We ran r²SCAN+U on potassium cuprate(III) in Fd-3m and found that its modulus of elasticity in shear is 56 GPa and its elastic modulus is 143 GPa.

We ran PBEsol on Fe7Co3Al10 in P2/m and found that its modulus of elasticity in shear is 114 GPa and its elastic modulus is 286 GPa.

We ran r2SCAN on Nb4GaC2 in Cmcm and found that its magnetization M is 0.0 μB/atom.

We ran r2SCAN on Nb2V5Cu3 in P2/m and found that its maximum local magnetic moment is 1.41 μB, its spontaneous magnetization is 0.00 T, its abs((N_↑ − N_↓)/(N_↑ + N_↓)) at E_F is 0.00 % and its ferromagnetic stabilization energy relative to the lowest competing magnetic order is -28 meV per magnetic atom.

We ran r²SCAN+rVV10 on TiGeMoS4 in P3m1 (remark: the magnetic order is undecided) and found that its maximum local magnetic moment is 0.41 μB, its spontaneous magnetization is 0.06 T, its abs((N_↑ − N_↓)/(N_↑ + N_↓)) at E_F is 70 % and its ferromagnetic stabilization energy relative to the lowest competing magnetic order is 0.0 meV per magnetic atom.

When ScSiSe in P-3m1 is calculated with r²SCAN+rVV10, the modulus of elasticity in shear is 17 GPa and the elastic modulus is 46 GPa.

When La2Fe3Si4 in Cmcm is calculated with r2SCAN, the magnetization M is 0.0 μB/atom.

We ran r²SCAN+U+rVV10 on CoRuF6 in P-1 and found that its enthalpy of formation is -2.1 eV per atom.

When In2VAsSe6 in Imma is calculated with r²SCAN+rVV10, the cell volume per atom is 25 Å^3/atom.

We ran r²SCAN+rVV10 on Cr2MnAs2 in C2/m and found that its enthalpy of formation is -0.3 eV per atom.

When Sc4B3Bi in Pcca is calculated with r2SCAN (remark: the magnetic order is undecided), the maximum local magnetic moment is 0.33 μB, the spontaneous magnetization is 0.05 T, the abs((N_↑ − N_↓)/(N_↑ + N_↓)) at E_F is 19 % and the ferromagnetic stabilization energy relative to the lowest competing magnetic order is 0.0 meV per magnetic atom.

When YMo16O44 in P1 is calculated with r²SCAN+U, the enthalpy of formation is -2.0 eV per atom.

We ran r2SCAN on LiAg2VO4 in I4/mmm and found that its cell volume per atom is 14 Å^3/atom.

We ran PBEsol+DMFT at 600 K, paramagnetic on orthorhombic lanthanum titanium trioxide (double counting: following, bands: pbesol, kelvin: 600) and found that its paramagnetic bandgap E_g calculated with DMFT is 0.0 eV, its largest long-lived local moment along one axis in paramagnetic DMFT is 0.88 μB and its maximum DMFT instantaneous local moment √⟨m_z²⟩ is 1.32 μB. Experimentally, LaTiO3 (orthorhombic perovskite, Pbnm, Pnma) has a band gap of 0.2 eV.

We ran r²SCAN+U on erbium manganite in R3 (remark: 4f moments left out) and found that its magnetization M is 0.8 μB/atom.

We ran r2SCAN on ZnScNb2N5 in Cm and found that its enthalpy of formation is -1.1 eV per atom.

We ran r2SCAN on the (0001) surface plane of ilmenite sodium antimonate in R-3 and found that its surface energy γ is 0.3 J/m2.

When ThGaSi in P-4m2 is calculated with r2SCAN, the magnetization M is 0.0 μB/atom.

We ran a learned potential, quasi-harmonic to first order, on a structure that the potential relaxed and DFT didn't on LaPdCu2 in Pmma and found that its orientationally averaged coefficient of linear thermal expansion α at 300 K from a machine-learned interatomic potential is 14.1 10⁻⁶/K, its mean α_L (ML potential, 300–1000 K) is 14.4 10⁻⁶/K, its Grüneisen γ (300 K, ML potential) is 1.81, its thermal pressure coefficient at 300 K from a machine-learning potential is 4.05 MPa/K, its a-axis CTE at 300 K (MLIP) is 17.0 10⁻⁶/K and its b-axis CTE at 300 K (ML potential) is 7.6 10⁻⁶/K.

We ran r2SCAN on SrVO3F in P-62c and found that its density is 3.97 g/cm^3, its signed distance to the hull of all other phases (positive above) is 5 meV per atom and its E_coh per atom is 5.82 eV per atom.

We ran r2SCAN on tetragonal SrZrO3 in I4/mcm and found that its density is 5.41 g/cm^3, its signed distance to the hull of all other phases (positive above) is 10 meV per atom and its E_coh per atom is 6.78 eV per atom. When it is measured, the density is 5.3 g/cm³ (tetragonal perovskite, 1173 K, theoretical density).

We ran r2SCAN on TiCrRuSi in F-43m and found that its modulus of elasticity in shear is 77 GPa and its elastic modulus is 206 GPa.

When CsPbBSe3 in P63/mmc is calculated with r²SCAN+rVV10, the magnetization M is 0.0 μB/atom.

We ran r2SCAN on Au2RuO5 in Cmmm and found that its computed direct gap E_g^dir is 0.37 eV.

We ran r²SCAN+D4 on the (110) surface plane of sulphur in Pnnm and found that its surface energy γ is 0.1 J/m2.

We ran r²SCAN, by a search for non-collinear orders on Mn4IrAl in Amm2 and found that its total magnetic moment allowing for noncollinear order is 2.26 μB per formula unit.

We ran r²SCAN+rVV10 on YAu2InSe5 in P63/mmc and found that its magnetization M is 0.0 μB/atom.

We ran r2SCAN on HgTeS3 in P21/c and found that its modulus of elasticity in shear is 11 GPa and its elastic modulus is 29 GPa.

When calcium acetylide in P2 is calculated with r2SCAN, the magnetization M is 0.0 μB/atom.

When Fe2PdSi2 in I4/mmm (nonmagnetic calculation) is calculated with r2SCAN, the bulk modulus K is 182 GPa.

We ran r2SCAN on HfGe3 in Cmcm and found that its density is 8.61 g/cm^3, its signed distance to the hull of all other phases (positive above) is 40 meV per atom, its E_coh per atom is 4.82 eV per atom and its electronic density of states at the Fermi level N(E_F) is 0.23 per eV per atom.

When AgCoBr3 in R3c is calculated with r²SCAN+rVV10, the density is 5.72 g/cm^3, the signed distance to the hull of all other phases (positive above) is 60 meV per atom and the E_coh per atom is 2.99 eV per atom.